Computed values

Formula & Method & Remark & Reaction energy (each species adsorbed separately) [eV] \\
\hline
the reaction Ni(CH2CHCH2)(Cp)* → Ni(CH2CHCH2)* + (Cp)* on Ni/Si-terminated NiSi(010) (axes b < a < c) & optB88-vdW//rev-vdW-DF2 & this method puts whole depositions too far uphill & -1.74 \\
loss of one F atom from adsorbed Hf(NH3)F3 to the Hf/N-terminated HfN(100) surface, leaving Hf(NH3)F2* and F* & rev-vdW-DF2 & this method puts whole depositions too far uphill & 0.04 \\